DFT results

1. In6AsSb5 (space group C2), neutral Sb vacancy (site 5 of 5), 36-atom cell, from the pure elements: DFT (r2SCAN) formation energy E_f 2.7 eV
2. Au₄GaSnSb₂ (space group I4/mmm), neutral antimony vacancy (V_Sb), 32-atom supercell, elemental reference states: hybrid DFT (HSE06) (remark: doubtful: it includes the strain energy of another functional's geometry) formation energy E_f 0.7 eV
3. LaGe₃ (space group R3̄m), neutral helium at an interstitial site (Heᵢ), 48-atom supercell, Ge-rich conditions: PET-MAD-S 1.6 (machine-learned potential) formation energy E_f 2.0 eV
4. ordered Sn₀.₂₅Ge₀.₇₅Se₀.₂₅Te₀.₇₅ (space group R3m), neutral tellurium vacancy (V_Te) (next to 6 Ge), 32-atom supercell, elemental reference states: DFT (PBEsol) formation energy E_f 2.4 eV
5. CsTiTe₂ (space group C2/c), neutral interstitial cesium (Csᵢ), 32-atom supercell, elemental reference states: PET-OMat-S+D3(BJ) (machine-learned potential) formation energy E_f 0.4 eV
6. PbCdSn₂Se₄ (space group P2/m), neutral cadmium-on-tin antisite defect (Cd_Sn) (site 2 of 2), 32-atom supercell, elemental reference states: r2SCAN+rVV10 formation energy E_f -0.6 eV
7. HPbSeBr (space group C2/m), neutral interstitial hydrogen (Hᵢ), 24-atom supercell, elemental reference states: DFT (r2SCAN) (remark: doubtful: it includes the strain energy of another functional's geometry) formation energy E_f 1.2 eV
8. TaW₃S₂Se₆ (space group P6̄m2), neutral interstitial sulfur (Sᵢ), 48-atom supercell, elemental reference states: rev-vdW-DF2 (remark: doubtful: it includes the strain energy of another functional's geometry) formation energy E_f 1.7 eV
9. TiSi₂C₃ (space group P3m1), neutral silicon-on-carbon antisite defect (Si_C) (next to 1 Si and 3 Ti), 54-atom supercell, elemental reference states: hybrid DFT (HSE06) (remark: doubtful: it includes the strain energy of another functional's geometry) formation energy E_f 4.1 eV
10. Hf4Nb2Al3C3 (space group C2/c), neutral Al interstitial, 24-atom cell, from the pure elements: DFT (PBEsol) (remark: doubtful) formation energy E_f 1.1 eV
11. TaRh₂Ni (space group P4/mmm), neutral rhodium vacancy (V_Rh), 32-atom supercell, elemental reference states: optPBE-vdW (remark: doubtful: it includes the strain energy of another functional's geometry) formation energy E_f 2.0 eV
12. Sr₂ZnGa₄Al₃ (space group P4̄m2), neutral aluminum-on-gallium antisite defect (Al_Ga) (site 1 of 3), 30-atom supercell, elemental reference states: WC (remark: doubtful: it includes the strain energy of another functional's geometry) formation energy E_f 0.3 eV
13. NiGaAlO4 (space group Imma), neutral O vacancy (next to 1 Al, 1 Ga and 2 Ni), 28-atom cell, from the pure elements: r2SCAN+rVV10 (remark: not the ground state) formation energy E_f 5.0 eV
14. YPt₂Ge₂ (space group P4/nmm), neutral platinum vacancy (V_Pt) (4-fold site), 30-atom supercell, elemental reference states: DFT (PBEsol) formation energy E_f 1.2 eV
15. Mn₄CrO₈ (space group C2/m), neutral interstitial manganese (Mnᵢ), 26-atom supercell, elemental reference states: r2SCAN+rVV10 (remark: not the ground state) formation energy E_f -2.8 eV
16. K3Mn2O8 (space group R-3m), neutral O vacancy (2-fold site), 26-atom cell, from the pure elements: DFT-LDA (remark: doubtful: it includes the strain energy of another functional's geometry) formation energy E_f 3.5 eV
17. SnGe₂Te₃ (space group P3m1), neutral oxygen at an interstitial site (Oᵢ), 24-atom supercell, elemental reference states: rVV10 formation energy E_f -0.6 eV
18. Sc₂AgGa (space group Fm3̄m), neutral silver-on-scandium antisite defect (Ag_Sc), 32-atom supercell, elemental reference states: PET-OMat-S (machine-learned potential) formation energy E_f 0.9 eV
19. Pt4Pd3Ni (space group C2/m), neutral Pt vacancy (next to 3 Ni, 5 Pd and 4 Pt), 32-atom cell, from the pure elements: PET-OMat-S (machine-learned potential) formation energy E_f 1.2 eV
20. Rb₅H₃Cl₂ (space group C2/m), neutral chlorine vacancy (V_Cl), 30-atom supercell, elemental reference states: PET-OMat-S (machine-learned potential) formation energy E_f 4.6 eV
21. NbMo3Se6Te2 (space group P3m1), neutral Mo vacancy (site 2 of 3), 36-atom cell, from the pure elements: PET-OMat-S (machine-learned potential) (remark: doubtful: it includes the strain energy of another functional's geometry) formation energy E_f 3.4 eV
22. MgAg₆Al (space group P4/mmm), neutral silver-on-aluminum antisite defect (Ag_Al), 32-atom supercell, elemental reference states: hybrid DFT (HSE06) (remark: doubtful: it includes the strain energy of another functional's geometry) formation energy E_f 0.3 eV
23. ordered GaAs₀.₇₅Sb₀.₂₅ (space group I4̄2m), neutral gallium-on-arsenic antisite defect (Ga_As) (site 1 of 2), 40-atom supercell, elemental reference states: vdW-DF3-opt2 (remark: doubtful: it includes the strain energy of another functional's geometry) formation energy E_f 1.6 eV
24. Ti₂MoPd (space group Fm3̄m), neutral molybdenum-on-palladium antisite defect (Mo_Pd), 32-atom supercell, elemental reference states: DFT (PBEsol) formation energy E_f 1.4 eV
25. K₂Hg₂SO₃Cl₄ (space group P2₁/m), neutral sulfur-on-mercury antisite defect (S_Hg) (next to 2 Cl), 24-atom supercell, elemental reference states: r2SCAN+D3(BJ) (remark: doubtful: it includes the strain energy of another functional's geometry) formation energy E_f 2.9 eV
26. V6CrGe (space group Pm-3), neutral H interstitial, 32-atom cell, from the pure elements: DFT (r2SCAN) formation energy E_f -0.2 eV
27. Sc₂InN₃ (space group P4/mmm), neutral indium vacancy (V_In), 48-atom supercell, elemental reference states: DFT (r2SCAN) formation energy E_f 4.9 eV
28. Sr2CaAu2 (space group P4/mbm), neutral Au vacancy, 40-atom cell, from the pure elements: MACE-MPA-0 (machine-learned potential) formation energy E_f 1.7 eV
29. Si2CGe (space group Cm), neutral Ge-on-Si antisite (site 8 of 8), 48-atom cell, from the pure elements: hybrid DFT (HSE06) (remark: doubtful: it includes the strain energy of another functional's geometry) formation energy E_f 0.3 eV
30. Y₆SiTe₃S₂ (space group C2/m), neutral sulfur vacancy (V_S), 36-atom supercell, elemental reference states: DFT (PBEsol) formation energy E_f 4.8 eV
31. Pb₇S₂Se₂Te₃ (space group C2/m), neutral tellurium-on-selenium antisite defect (Te_Se), 42-atom supercell, elemental reference states: revTPSS (remark: doubtful: it includes the strain energy of another functional's geometry) formation energy E_f 0.4 eV
32. BaTlO6I (space group P312), neutral O interstitial, 27-atom cell, from the pure elements: SevenNet-0 (machine-learned potential) formation energy E_f 1.0 eV